Simulation summary

We ran r²SCAN+rVV10 on C on Se's site in rhombohedral Bi2Se3 (R-3m) (on the 6c site with 3 Bi neighbours at a mean 2.85 Å) (remark: this charge state isn't settled) and found that its nearest-neighbour C–Bi distance, charge state -1 is 2.32 Å, its off-center displacement of C (charge state -1) is 0.66 Å, its nearest-neighbour C–Bi distance, charge state -2 is 2.23 Å and its off-center displacement of C (charge state -2) is 0.55 Å.